Simulation summary

- cerium copper osmium oxide (CeCu₃Os₄O₁₂) [Im3̄]: r²SCAN+U bulk modulus B 240 GPa
- BeEuSi₂N₄ [P6̄2c]: r²SCAN bulk modulus B 184 GPa
- Ga₂₅RbGe₂₃Te₂₄ [R3]: r²SCAN+rVV10 bulk modulus B 18 GPa
- cesium thallium chloride (CsTl₂Cl₆) [F4̄3m]: r²SCAN bulk modulus B 17 GPa
- Pt2HgZn [P4/mmm]: r²SCAN bulk modulus B 175 GPa
- FeB2O4 [P-1]: r²SCAN+U bulk modulus B 177 GPa
- Tl₂PoSe₄ [C2/m]: r²SCAN+rVV10 bulk modulus B 29 GPa
- L12 Pt₃Sc [Pm3̄m]: r²SCAN bulk modulus B 219 GPa
- titanium aluminum silicide (Ti₂Al₅Si) [I4̄m2]: r²SCAN bulk modulus B 119 GPa
- lead hafnium sulfide (PbHfS₃) [Pnma]: r²SCAN bulk modulus B 32 GPa
- K3Nb2W2O12 [P-4m2]: GGA-PBE bulk modulus B 153 GPa
- Gd₃BSb [Pm3̄m]: r²SCAN bulk modulus B 63 GPa
- tin fluoride (SnF₄) [I4₁/amd]: r²SCAN+rVV10 bulk modulus B 90 GPa
- Pt3Cd4Ga2 [I4/mmm]: r²SCAN bulk modulus B 103 GPa
- Pb2(BO3)Br [P321]: r²SCAN+rVV10 bulk modulus B 36 GPa
- palladium beryllium silicide (Pd₂BeSi) [P2₁]: r²SCAN bulk modulus B 179 GPa